Formula	Symmetry	System	Theory	Remark	Result
Fe$_3$Ni$_2$	No. 123	uniaxial strain ε = +1.6% along [100]	MACE-MPA-0 (machine-learned potential)	-	E(ε) − E(0) 2.042 meV atom⁻¹; uniaxial stress σ (positive in tension) 3.467 GPa
InMnVF$_6$	No. 149	uniaxial strain ε = -3.6% along [11$\bar{2}$0]	MACE-MPA-0 (machine-learned potential)	-	E(ε) − E(0) 2.927 meV atom⁻¹; uniaxial stress σ (positive in tension) -1.357 GPa
Sr$_2$Nb$_2$O$_7$	No. 36	uniaxially strained by -3% along [100], zero transverse strain	SevenNet-0 (machine-learned potential)	-	E(ε) − E(0) 10.92 meV atom⁻¹; uniaxial stress σ (positive in tension) -8.085 GPa
Mg$_6$TiO$_8$	No. 225	uniaxial strain ε = +1% along [001]	PET-OMAD-S (machine-learned potential)	-	E(ε) − E(0) 0.605 meV atom⁻¹; uniaxial stress σ (positive in tension) 1.915 GPa
TaP	No. 109	uniaxial strain ε = +1.6% along [110]	DFT (LDA)	-	E(ε) − E(0) 5.060 meV atom⁻¹; uniaxial stress σ (positive in tension) 6.581 GPa
TlGaF$_6$	No. 148	+3% biaxial strain in (0001), no Poisson relaxation	PET-OMAD-S+D3(BJ) (machine-learned potential)	-	E(ε) − E(0) 3.744 meV atom⁻¹; average in-plane normal stress (+ tensile, − compressive) 1.394 GPa
SrMoO$_3$	No. 74	strained +4.5% in shear between [100] and [001]	PET-OMat-S (machine-learned potential)	-	E(ε) − E(0) 3.023 meV atom⁻¹; shear stress 1.798 GPa
LaAuO$_2$	No. 58	+1.5% isotropic strain within the (010) plane	AM05	-	E(ε) − E(0) 3.323 meV atom⁻¹; average in-plane normal stress (+ tensile, − compressive) 2.281 GPa
SiO$_2$	No. 9	+1.5% isotropic strain within the (001) plane	Tersoff (force field)	-	E(ε) − E(0) 3.178 meV atom⁻¹; average in-plane normal stress (+ tensile, − compressive) 2.155 GPa
Lu$_2$Cu$_2$SrPbS$_6$	No. 38	uniaxial strain ε = -0.75% along [100]	MACE-MPA-0 (machine-learned potential)	-	E(ε) − E(0) 0.346 meV atom⁻¹; uniaxial stress σ (positive in tension) -0.704 GPa
Rh$_8$Au	No. 139	-1% isotropic strain within the (001) plane	MACE-MPA-0 (machine-learned potential)	-	E(ε) − E(0) 3.147 meV atom⁻¹; average in-plane normal stress (+ tensile, − compressive) -3.558 GPa
Ni$_3$CuAl$_2$	No. 156	+2.4% biaxial strain in (11$\bar{2}$0), no Poisson relaxation	MACE-MPA-0 (machine-learned potential)	-	E(ε) − E(0) 13.94 meV atom⁻¹; average in-plane normal stress (+ tensile, − compressive) 7.157 GPa
Sr$_4$AuZn$_3$	No. 25	-2% isotropic strain within the (001) plane	DFT-r2SCAN	doubtful	E(ε) − E(0) 3.058 meV atom⁻¹
NiAs-type PdTe	-	strained +3.38% in shear between [1$\bar{1}$00] and [0001]	SevenNet-l3i5 (machine-learned potential)	-	E(ε) − E(0) 1.219 meV atom⁻¹; shear stress 0.523 GPa
Cu2Sb-type MnAlGe	No. 129	-2.25% isotropic strain within the (001) plane	SevenNet-l3i5 (machine-learned potential)	-	E(ε) − E(0) 10.43 meV atom⁻¹; average in-plane normal stress (+ tensile, − compressive) -5.113 GPa
Ga$_3$Al$_2$P$_4$Sb	No. 160	-1.5% isotropic strain within the (11$\bar{2}$0) plane	DFT-PBEsol	-	E(ε) − E(0) 4.529 meV atom⁻¹; average in-plane normal stress (+ tensile, − compressive) -2.232 GPa
Al$_2$SSe$_2$	No. 9	uniaxially strained by +1% along [001], zero transverse strain	MACE-MPA-0 (machine-learned potential)	-	E(ε) − E(0) 0.581 meV atom⁻¹; uniaxial stress σ (positive in tension) 0.749 GPa
AuInGeSe$_2$S$_2$	No. 5	uniaxial strain ε = -0.8% along [100]	PET-OMat-S (machine-learned potential)	-	E(ε) − E(0) 0.318 meV atom⁻¹; uniaxial stress σ (positive in tension) -0.525 GPa
ordered Ga$_{0.6}$Al$_{0.4}$As	No. 119	uniaxially strained by +3% along [100], zero transverse strain	GFN1-xTB (tight binding)	-	E(ε) − E(0) 6.129 meV atom⁻¹; uniaxial stress σ (positive in tension) 2.740 GPa
Ga5AlAs4Sb2	P3m1	+2.4% biaxial strain in the (0001) plane, other dimensions held	PET-OMat-S (machine-learned potential)	-	E(ε) − E(0) 11.89 meV atom⁻¹; average in-plane normal stress (+ tensile, − compressive) 2.870 GPa
HgZn$_4$S$_2$Te$_3$	No. 160	-0.5% isotropic strain within the (0001) plane	PET-OMAD-S (machine-learned potential)	-	E(ε) − E(0) 0.403 meV atom⁻¹; average in-plane normal stress (+ tensile, − compressive) -0.493 GPa
Pt$_5$Ni$_2$	No. 139	uniaxial strain ε = +0.5% along [110]	MEAM (force field)	-	E(ε) − E(0) 0.178 meV atom⁻¹; uniaxial stress σ (positive in tension) 0.820 GPa
ScBi3Sb2Te9	P3m1	-0.5% uniaxial strain along [11-20]	rev-vdW-DF2	-	E(ε) − E(0) 0.131 meV atom⁻¹; uniaxial stress σ (positive in tension) -0.245 GPa
VRhCoIr	Pmmm	+1.6% biaxial strain in the (001) plane, other dimensions held	PET-OMat-S (machine-learned potential)	-	E(ε) − E(0) 11.52 meV atom⁻¹; average in-plane normal stress (+ tensile, − compressive) 8.550 GPa